Simulation summary

r2SCAN+rVV10 gives a Sb₂Te (0001) (P-3m1)/BaCu₂Se₂ (101) (Pnma) junction a shortest distance across of 2.63 Å and an interface dipole of -0.01 eV.
r2SCAN+rVV10 gives a BaZnOS (010) (Cmcm)/Si₃Ge (110) (P-4m2) [diamond structure (100)] junction a shortest distance across of 3.02 Å and an interface dipole of 0.07 eV.
r2SCAN+rVV10 predicts that P63/mmc CuS(0001) on C2221 Y3TaO7(110) has a shortest distance across of 2.01 Å and an interface dipole of 1.39 eV.
r2SCAN+rVV10 gives a TaN (10-10) (P-62m)/AlAs (110) (F-43m) junction a shortest distance across of 2.01 Å and an interface dipole of 0.27 eV.
r2SCAN+rVV10 gives a CaGeN₂ (001) (I-42d)/InGaP₂ (001) (P-4m2) [zincblende (100)] junction a shortest distance across of 2.18 Å.
r2SCAN+rVV10 predicts that a NbP (001) (I4₁md)/AlF₃ (10-14) (R-3c) junction has a shortest distance across of 3.00 Å.
r2SCAN+rVV10 gives F-43m BAs(100) on P4/nmm PrOBr(001) a shortest distance across of 2.93 Å.
r2SCAN+rVV10 predicts that a MgAl₂O₄ (100) (Fd-3m)/SrO (100) (Fm-3m) junction has a shortest distance across of 1.94 Å.
r2SCAN+rVV10 predicts that a NbAs (001) (I4₁md)/Ag₂BaS₂ (10-11) (P-3m1) junction has a shortest distance across of 2.75 Å and an interface dipole of 0.32 eV.
r2SCAN+rVV10 predicts that a Sr₂TiO₄ (001) (I4/mmm)/SiC (100) (F-43m) junction has a shortest distance across of 1.61 Å.
r2SCAN+rVV10 predicts that a HfO₂ (110) (Pca2₁)/BeF₂ (10-10) (P3₁21) junction has a shortest distance across of 1.53 Å.
r2SCAN+rVV10 predicts that I4122 CdAs2(100) on F-43m ZnSe(111)A has a shortest distance across of 2.52 Å.
r2SCAN+rVV10 predicts that a NbSe₃ (001) (P2₁/m)/CaWO₄ (001) (I4₁/a) junction has a shortest distance across of 2.82 Å and an interface dipole of -0.11 eV.